Computed values

Compound & Space group & System & Method & Height relative to the unrelaxed step edge [angstrom] & Lateral offset from the unrelaxed step edge toward the lower terrace [angstrom] & Closest Pd-Cu contact [angstrom] \\
\hline
cubic Cu & Fm-3m, cubic & Pd solute atom at the (100) surface, unreconstructed, with the step along [011], on the vicinal (9 -1 1) surface with terraces 11.4 Å wide, one Pd per 7.6 Å of step, with Pd in place of a step-edge Cu atom & DFT (PBEsol) & 0.05 & -0.06 & 2.53 \\